formula, case, functional, remark, Ga 1s BE shift (initial state only) vs. mean Ga BE of the defect-free film [eV], initial-state ΔBE(Ga 1s) vs. the same atom without the defect [eV]
amorphous InGaZnO4 (cooled at 3 K/ps), "Ga atom (with a share of the trapped electrons; neighbours O at 1.82, 1.84 and 1.86 Å; nearest metal Ga at 2.37 Å; 1.73 Å from the defect) at an O vacancy (charge 0; the missing O was bonded to 3 Ga; nearest metals Ga at 1.7 Å, Ga at 1.9 Å, Ga at 2.4 Å, Ga at 2.8 Å and Zn at 3.3 Å)", r2SCAN meta-GGA, not checked against measurements; a learned potential made the glass; with the core hole its sign may differ, -0.20, -0.26